DFT (r2SCAN) predicts that Rb2BaCd2O4 (C2/m) has a unit-cell parameter a of 13.12 Å, a lattice parameter b of 3.905 Å, a unit cell dimension c of 9.546 Å, a crystallographic density D_x of 5.200 g/cm^3, a ⟨d_NN⟩ of 2.345 Å and a β (conventional cell) of 128.8 degrees.